Computed values

TASK predicts that Cr<sub>4</sub>Al<sub>3</sub> (I4/mmm) (biaxially strained by +0.8% in the (001) plane) (remark: doubtful) has a density of states within about 0.2 eV of the Fermi level of 0.437 states/eV per atom, a spin polarisation near the Fermi level of 25.02 % and a largest spin moment on one atom of 3.190 μB. GGA-PBEsol predicts that Ti<sub>3</sub>Ni<sub>3</sub>PtP<sub>4</sub> (Cm) has a volume of 14.8 Å³/atom. RPA@PBEsol gives FeAu (R-3m) (FM spin arrangement) (remark: doubtful: it includes the strain energy of another functional's geometry) an energy of formation of 0.15 eV/atom. SevenNet-0 (machine-learned potential) predicts that Sc3Ru4Sb (R-3m) has a bulk modulus of 165 GPa. GGA-PBEsol gives HfTa (Pm-3m) (biaxially strained by -1.5% in the (001) plane) a lowest optical phonon at the zone centre (negative if imaginary) of 141.1 cm⁻¹. rMS-RPBEl predicts that BeHg<sub>3</sub>TeSe<sub>3</sub> (Cm) (remark: doubtful: it includes the strain energy of another functional's geometry) has an energy of formation of -0.22 eV/atom. HSE predicts that CrPt2 (Cm) has a density of states within about 0.2 eV of the Fermi level of 0.447 states/eV per atom, a spin polarisation near the Fermi level of 3.76 % and a largest spin moment on one atom of 3.618 μB. r²SCAN predicts that FePtPdNi (P2/m) has a lattice constant a of 4.542 Å, a lattice constant b of 2.708 Å, a lattice constant c of 4.715 Å, a density of 12.77 g/cm³, a mean distance to the nearest neighbour of 2.619 Å and a β of the conventional cell of 111.1 °. OFR2 gives Ti<sub>3</sub>Mo<sub>2</sub>Ru<sub>5</sub> (P4/mmm) a density of states within about 0.2 eV of the Fermi level of 0.698 states/eV per atom. r²SCAN predicts that SrIn4As2 (C2/m) has a mean distance from the Sr site to its 14 nearest neighbours of 3.570 Å. r²SCAN0 gives Ba<sub>4</sub>Sr<sub>3</sub>MgGe<sub>4</sub> (Pm) a calculated band gap of 1.25 eV. As measured, unstrained CdSe (zincblende, F-43m) has a band gap of 1.7 eV (300 K). evGW0@r²SCAN predicts that sphalerite-type cadmium(II) selenide (biaxially strained by +1.6% in the (110) plane) has a calculated smallest direct gap of 1.501 eV. vdW-DF predicts that CaS<sub>2</sub>O<sub>5</sub> (C2/c) has a calculated smallest direct gap of 3.962 eV. r²SCAN predicts that La<sub>4</sub>BiSe<sub>2</sub>S (Fmmm) has a density of states within about 0.4 eV of the Fermi level of 0.547 states/eV per atom. GGA-PBEsol predicts that Mg<sub>3</sub>CdHgSeTe<sub>4</sub> (Cm) has a volume of 32.3 Å³/atom. vdW-DF-C09 predicts that CsRbLi<sub>2</sub>Br<sub>4</sub> (Imm2) (remark: doubtful) has a hole mass (harmonic mean over directions) of 1.039 m_e. r²SCAN gives Ca<sub>4</sub>Mn<sub>4</sub>P<sub>4</sub>CN<sub>3</sub> (I4mm) a density of states within about 0.4 eV of the Fermi level of 0.340 states/eV per atom, a spin polarisation near the Fermi level of -1.54 % and a largest spin moment on one atom of 1.824 μB. GGA-PBEsol gives MgGeO<sub>3</sub> (magnesium metagermanate) (Pbca) (biaxially strained by -1.5% in the (001) plane) a lowest optical phonon at the zone centre (negative if imaginary) of 55.03 cm⁻¹. GGA-PBEsol predicts that Ca<sub>2</sub>Pd<sub>3</sub>As (R-3m) (at the lattice parameters of Ca<sub>2</sub>Ni<sub>3</sub>As) has a calculated band gap of 0.00 eV. r²SCAN+rVV10 gives CoBr3 (C2/m) a bulk modulus of 26 GPa. HSE gives BeCd<sub>2</sub>HgS<sub>4</sub> (I-42m) a volume of 22.2 Å³/atom. GGA-PBEsol predicts that MgSn<sub>4</sub>S<sub>2</sub>Te<sub>3</sub> (I4/mmm) has an energy of formation of -0.41 eV/atom. GGA-PBEsol gives Cu<sub>4</sub>CdHgSn<sub>2</sub>Te<sub>8</sub> (Amm2) (at 2 gigapascals) a calculated band gap of 0.00 eV. PET-OMat-S (machine-learned potential) predicts that BaLuCuS<sub>2</sub>Se (Cmcm) has a volume of 24.0 Å³/atom. OFR2 predicts that Pt<sub>2</sub>NiZn (I4/mmm) (FM spin arrangement) has a net moment of 0.30 μB/atom. optB88-vdW gives Ta<sub>4</sub>Te<sub>7</sub>S (Pm) a density of states within about 0.4 eV of the Fermi level of 0.546 states/eV per atom. GGA-PBEsol predicts that In8P7Sb (P-4m2) has a shear modulus (Hill average) of 30.29 GPa, a Young's modulus (Hill average) of 78.28 GPa, an elastic constant C11 of 110.0 GPa, an elastic constant C12 of 29.08 GPa and an elastic constant C13 of 49.61 GPa. HSE12s gives BaSr<sub>2</sub>Mg<sub>3</sub>O<sub>6</sub> (C2) (sheared by +3% between the [100] and [010] axes) a calculated band gap of 4.87 eV. mBJ gives MoPF6 (R-3) a largest spin moment on one atom of 2.674 μB. GGA-PBEsol predicts that HfTiCu (P4/nmm) (+1.5% equibiaxial strain in (110), other strain components zero) has a density of states within about 0.2 eV of the Fermi level of 0.617 states/eV per atom, an energy relative to the unstrained cell of 6.292 meV/atom and a mean in-plane stress, positive in tension of 4.130 GPa. GGA-PBEsol predicts that Ni<sub>9</sub>ZnBi<sub>2</sub> (P4/mmm) has an energy of formation of 0.03 eV/atom. GGA-PBEsol gives CoNiSi2 (Pmn21) a calculated band gap of 0.00 eV.